Simulation summary

formula; system; theory; remark; E_th (thermochemical, 0 K) [eV]
gas-phase dissociative electron attachment e⁻ + ZnF(acac) → ZnF + acac⁻; acac: acetylacetonato; PBE0-D3(BJ)//ωB97X-D3(BJ); not checked against measurements; 1.29
dissociative electron ionisation of isolated Si(SiH3) (products: Si⁺, SiH3, 2 e⁻); -; PBE0-D3(BJ)//ωB97X-D3(BJ); not checked against measurements; 10.71
the gas-phase dissociative electron attachment e⁻ + Mo(MeCp)(CO)(NO) → Mo(CO)(NO)⁻ + MeCp; -; B2GP-PLYP-D3(BJ)//ωB97X-D3(BJ); not checked against measurements; 3.70
gas-phase dissociative ionization e⁻ + TiCp(NH2)3 → TiCp(NH2)2 + NH2⁺ + 2 e⁻; -; B2GP-PLYP-D3(BJ)//ωB97X-D3(BJ); not checked against measurements; 14.40
electron-induced dipolar dissociation (DD) of an isolated CuF molecule into Cu⁺ and F⁻; -; ωB97M-V//ωB97X-D3(BJ); not checked against measurements; 8.58
the gas-phase ion-pair formation e⁻ + HfBr → Hf⁺ + Br⁻ + e⁻; -; ωB97M-V//ωB97X-D3(BJ); "not checked against measurements; includes a large, rough spin-orbit shift; spin-contaminated; an atom's spin-orbit lowering may be too small"; 7.49
dissociative (e,2e) reaction of gas-phase CH3CF3 leading to atomic H and rearranged CF3CH2⁺; parent molecule: 1,1,1-trifluoroethane; r²SCAN-D4//ωB97X-D3(BJ); -; 13.31
gas-phase dissociative ionization e⁻ + GeH2Me2 → GeH2Me⁺ + CH3 + 2 e⁻; -; CCSD(T)//ωB97X-D3(BJ); not checked against measurements; 10.70
NCO⁻ + Hf(NCO)3 fragmentation channel in DEA to gaseous Hf(NCO)4; -; ωB97M-V//ωB97X-D3(BJ); not checked against measurements; 2.05
the gas-phase dissociative ionization e⁻ + CH2FCHF → CH2FCH + F⁺ + 2 e⁻; parent molecule: 1,2-difluoroethyl radical; B2GP-PLYP-D3(BJ)//ωB97X-D3(BJ); "not checked against measurements; a ground state's spin is unsure"; 22.53
dissociative ionization of gaseous C2HCl3 to CCl2⁺ + CHCl + 2e⁻ by electron impact; parent molecule: trichloroethylene; r²SCAN-D4//ωB97X-D3(BJ); a ground state's spin is unsure; 14.59
the gas-phase dissociative ionization e⁻ + YCl3(OH2) → YCl2(OH2)⁺ + Cl + 2 e⁻; -; PBE0-D3(BJ)//ωB97X-D3(BJ); not checked against measurements; 11.20